First-principles data

When ZrO₂ (polar orthorhombic Pca2₁) doped with Ga on 12.5% of the cation sublattice and charge-balanced by vacancies on 3.12% of O sites (film orientation (111), biaxial strain 0%, alloy model: one Zr₂₈Ga₄O₆₂ SQS, domain state: single, tensor axes: 1 = long axis, 3 = P direction from the fluorite reference) is calculated with LDA (remark: not checked against measurements; the polar phase is strongly distorted), the effective thin-film piezoelectric coefficient d33,f (substrate-clamped, along the surface normal) is -3.02 pm/V.

We ran r2SCAN+rVV10 on HfO₂ in the polar orthorhombic (Pca2₁) phase with anion-site N (3.12%) and compensating vacancies on 1.56% of the O sites (single-domain (001)-oriented film, 0% biaxial strain, Hf₃₂O₆₁N₂ supercell, axis 1 along the long axis, axis 3 along the polarization referenced to fluorite) (remark: not checked against measurements) and found that its effective thin-film piezoelectric coefficient d33,f (substrate-clamped, along the surface normal) is -2.62 pm/V.

We ran r2SCAN on HfO₂ (polar orthorhombic Pca2₁) doped with Lu on 6.25% of the cation sublattice and charge-balanced by vacancies on 1.56% of O sites (film orientation (111), biaxial strain 0%, alloy model: one Hf₃₀Lu₂O₆₃ SQS, domain state: single, tensor axes: 1 = long axis, 3 = P direction from the fluorite reference) (remark: not checked against measurements) and found that its effective thin-film piezoelectric coefficient d33,f (substrate-clamped, along the surface normal) is -1.69 pm/V.